Simulation summary

At the r2SCAN meta-GGA level, A15 Nb3Ge (Pm-3n) (+3% uniaxial strain along [001], other dimensions held) (remark: doubtful) shows an energy difference ΔE with respect to the unstrained lattice of 7.755 meV atom⁻¹.

According to HSE06+D3(BJ), In4SeS3 (Cm) (-1% biaxial strain in the (100) plane) has a calculated band-gap energy of 1.68 eV.

According to HSE06 hybrid DFT, Ti2SiN (R-3m) has a wavenumber of the lowest-lying optical phonon at the Brillouin zone centre (negative if imaginary) of 173.3 cm^-1.

According to SevenNet-l3i5 (machine-learned potential), V2WTa2 (R-3m) has an average volume per atom of 15.8 Å³ per atom.